When antiperovskite Mn$_3$IrN is calculated with r²SCAN, the ρ is 10.15 g/cm3, the formation energy ΔE$_{cp}$ relative to the most competing phases is 2 meV per atom, the atomisation energy per atom is 4.83 eV atom⁻¹ and the density of states at the Fermi energy is 0.31 per eV per atom.
We ran r²SCAN on Ca$_2$YF$_7$ (Immm) and found that its ρ is 4.04 g/cm3, its formation energy ΔE$_{cp}$ relative to the most competing phases is 84 meV per atom and its atomisation energy per atom is 5.70 eV atom⁻¹.
When FeIr$_2$ (Immm) is calculated with r²SCAN, the ρ is 17.97 g/cm3, the formation energy ΔE$_{cp}$ relative to the most competing phases is 97 meV per atom, the atomisation energy per atom is 6.35 eV atom⁻¹ and the density of states at the Fermi energy is 0.95 per eV per atom.
We ran r2SCAN+rVV10 on NaCaAs (P$\bar{6}$2m) and found that its ρ is 3.19 g/cm3, its formation energy ΔE$_{cp}$ relative to the most competing phases is 6 meV per atom and its atomisation energy per atom is 3.17 eV atom⁻¹.